- Ti$_{2}$AlN(10$\bar{1}$0)/MgCN$_{2}$(01$\bar{1}$2) interface: r²SCAN+rVV10 (remark: this method failed a lab check: work of separation) ideal work of separation 0.53 J m⁻²